Calculated properties

reaction AlH(MeCp)* → Al(MeCp)* + H* on Al/Sc-terminated Al3Sc(111) / harmonic transition-state theory on r2SCAN+rVV10//rev-vdW-DF2 (remark: the same calculation in rev-vdW-DF2 missed its lab check on barriers) / log10 of the forward rate constant in s⁻¹ (200 °C) 11.0 / log10 of the forward rate constant in s⁻¹ (300 °C) 11.4 / log10 of the forward rate constant in s⁻¹ (400 °C) 11.7 / log10 of the backward rate constant in s⁻¹ (300 °C, per site at unit coverages) 8.8
clean Ru(0001), reaction Hf(NMe2)4 → C8H23HfN4* + H* (by C-H scission; Hf(NMe2)4 = tetrakis(dimethylamido)hafnium) at a full inhibitor layer of butylphosphonic acid (bound by BuPO3H2 → PC4H10O3* + ½ H2; 5.7 per nm²), 1.57 nm² cell, gas at 10 Pa / transition-state theory on rev-vdW-DF2//r2SCAN+rVV10 (remark: not checked against measurements; a surface atom is drawn up, over an unknown barrier; from a constrained structure, not a true saddle; its electronic state is in doubt; the final products' energy is unknown; the reference layer relaxed to a lower form; with estimated vibrations) / log10 of the net rate per site in s⁻¹, ignoring competing reactions (150 °C) -104.7 / log10 of the net rate per site in s⁻¹, ignoring competing reactions (250 °C) -86.0 / log10 of the net rate per site in s⁻¹, ignoring competing reactions (350 °C) -73.2
CHNH* dissociation to CNH* + H* on the Ti₅Si₃(0001) surface exposing both Si and Ti / rev-vdW-DF2 (remark: not checked against measurements; the program warned about an electronic state) / reaction energy (each species adsorbed separately) -0.60 eV
NiSi (Pnma), freestanding 0.77-nm-thick (100)-oriented thin film, 12 atomic layers, both faces Si-terminated and cut 0.87 Å above the next Ni layer, 300 K, current along [010] / PBEsol on rescaled r2SCAN geometries (remark: not checked against measurements) / ballistic conductance per width (Fermi level shifted by -0.2 eV) 7.93 G₀/nm / ballistic conductance per width (Fermi level shifted by -0.1 eV) 6.97 G₀/nm / ballistic conductance per width (Fermi level shifted by +0.1 eV) 6.12 G₀/nm / ballistic conductance per width (Fermi level shifted by +0.2 eV) 5.96 G₀/nm
gas-phase reaction B(NMe2) → B + NMe2 / CCSD(T)//PBE0-D3(BJ) (remark: not checked against measurements) / bond dissociation enthalpy at 298 K 496.3 kJ/mol
non-crystalline InGaZnO₄ formed by cooling at 3 kelvin per picosecond, Zn atom (bonded to 5 O at 1.91 to 2.49 Å), defect-free, quenched sample 5 / HSE06 on r2SCAN geometries (remark: such values missed their lab check; a learned potential made the glass) / quadrupole coupling C_Q of ⁶⁷Zn 25.0 MHz
the aqueous conversion of [Cd(H2O)7]²⁺ (capped trigonal prismatic, singlet) to [Cd(H2O)6]²⁺ (octahedral, singlet), balanced by liquid water / ωB97M-V/SMD//B3LYP-D4 with no outer waters (remark: not checked against measurements) / standard Gibbs energy change at 25 °C -4.4 kJ/mol
AlMe3 adsorbed on bare α-Al2O3(0001), coverage 0.73 per nm², intact / rev-vdW-DF2//r2SCAN+rVV10 (remark: not checked against measurements; counts from the monomer, though the vapour can be largely dimers; at best metastable, as a reacted form is lower in r2SCAN+rVV10) / adsorption energy (negative if bound) -3.52 eV
Al (Fm-3m), F-N pair (F off-centre on a vacant Al site and interstitial N), 108-site supercell, 2.69 Å apart, sharing 1 host neighbour, F beside 3 Al, N beside 4 Al / DFT-r2SCAN / shortest N-Al distance 1.84 Å
3L-WSe₂ in the AbA-BcB-CbC configuration, sites lettered from the bottom, anions in capitals / HSE06 on r2SCAN+rVV10 geometries (remark: not checked against measurements) / valence band maximum relative to the vacuum above (at Γ) -5.313 eV / share of the valence band maximum on layer 1 from the bottom 18 % / share of the valence band maximum on layer 2 from the bottom 59 % / share of the valence band maximum on layer 3 from the bottom 23 % / conduction band minimum relative to the vacuum above (at 0.53 of the way from Γ to K) -3.561 eV / share of the conduction band minimum on layer 1 from the bottom 27 %
HfCp2Cl2 adsorbed on Si(100)-(2×1), with one H on each dimer atom, coverage 0.85 per nm², intact / HSE06-D3//r2SCAN+rVV10 (remark: not checked against measurements) / adsorption energy (negative if bound) -0.75 eV
amorphous Si₂N₂O (1.7 NH₂/nm², 3.4 OH/nm², 3.4 NH/nm²), reaction N-H* + AsH3 → N-AsH2* + H2, 1.18 nm² cell, gas at 10 Pa / transition-state theory on rev-vdW-DF2//r2SCAN+rVV10 (remark: this method missed its lab check on sticking probabilities; its edge-sharing tetrahedra may be unusually reactive; one patch of a glass that a learned potential made; the slab has a lower form; with estimated vibrations) / log10 of the rate constant of the reaction from the adsorbed state in s⁻¹ (250 °C) -8.3